DFT results

| Compound | System | Method | Remark | Solution energy (taking up monoclinic HfO2 and giving off monoclinic ZrO2) [eV per Hf] | Absolute difference in vacuum-level step between the doped and undoped films [eV] |
|---|---|---|---|---|---|
| a free-standing (100) film of 6 cation layers cut from polar orthorhombic (Pca21) ZrO2 | polar axis c, 1×2 cell, bare, doped with 1 Hf for Zr per 51 Å² cell, dopants in the middle layers | r²SCAN on r²SCAN+rVV10 geometries | not checked against measurements; the doped film is only metastable | 0.023 | 0.02 |